r²SCAN run on ordered LaTa0.5Nb0.5Se4 in C2 finished: formation energy per atom = -1.39 eV/atom
r²SCAN run on cubic barium fluoride, biaxial ε_∥ = +1.6%, (110) plane finished: D_calc = 4.834 g/cc, mean nearest-neighbour distance = 2.679 angstrom, d_min(Ba–first shell) = 2.679 angstrom, longest center-to-vertex distance in the Ba coordination polyhedron = 2.711 angstrom, ε_zz (z normal to the (110) plane) = -1.451 % [measured: unstrained BaF2 (fluorite, Fm-3m): density = 4.88 g/cm³ (single crystal, theoretical (X-ray) density)]